Q: What does r2SCAN+rVV10 give for HNMe2 adsorbed on bare Au(111) (molecularly adsorbed at 0.86 per nm²) (remark: the real surface's reconstruction is left out)?
A: The shortest bond length between an N atom of the adsorbate and an Au atom of the surface is 2.36 Å and the largest Δd(C-N) on adsorption is 0.015 Å.